Simulation summary

With hybrid DFT (HSE06), we obtain for Cr (space group Pm-3n) a calculated band gap of 0.00 eV. As measured, Cr (phase not stated) has a band gap of 0 eV (metallic, no gap).

With DFT-LDA, we obtain for PbS2 (lead disulfide) (space group I4/mcm, tetragonal) a formation energy of -0.51 eV atom⁻¹.